{"compound": "Ti2Ge3Si", "space_group": "C222_1", "system": "nitrogen interstitial", "method": "r2SCAN", "E_bind (single N interstitial) [eV]": -0.71, "volume occupied by a single inserted N atom [Å³]": 9.2, "change in total magnetic moment of the cell on adding one N atom [Bohr magnetons]": 0.00}
{"compound": "Ni7Ti3", "space_group": "C2/m", "system": "nitrogen interstitial", "method": "r2SCAN", "E_bind (single N interstitial) [eV]": 1.12, "volume occupied by a single inserted N atom [Å³]": 7.5, "change in total magnetic moment of the cell on adding one N atom [Bohr magnetons]": 0.00}
{"compound": "Al3Zr5C", "space_group": "P6_3/mcm", "system": "nitrogen interstitial", "method": "r2SCAN", "E_bind (single N interstitial) [eV]": 2.24, "volume occupied by a single inserted N atom [Å³]": 1.7, "change in total magnetic moment of the cell on adding one N atom [Bohr magnetons]": 0.00}
{"compound": "Ni6SiB2", "space_group": "Immm", "system": "nitrogen interstitial", "method": "PBEsol", "E_bind (single N interstitial) [eV]": -1.98, "volume occupied by a single inserted N atom [Å³]": 7.5, "change in total magnetic moment of the cell on adding one N atom [Bohr magnetons]": 0.00}